| formula | system | functional | remark | isotropic ⁷⁵As hyperfine coupling a [MHz] | axial ⁷⁵As hyperfine coupling b (A∥ = a + 2b) [MHz] |
|---|---|---|---|---|---|
| gallium arsenide | silicon-vacancy pair (Si(Ga)–Vac(Ga)), charge 0, spin 1, about C1 symmetry, nucleus: As with 1 Si at 2.36 Å and 2 Ga at 2.46 to 2.48 Å, 3.9 Å from the atom with the most spin | hybrid DFT (HSE06) | the ground state is unsure; rough, as it's sensitive to the k-mesh; the isotropic part lacks core polarization; in a test radical the isotropic part was over 25% off the all-electron value | 57.4 | 8.20 |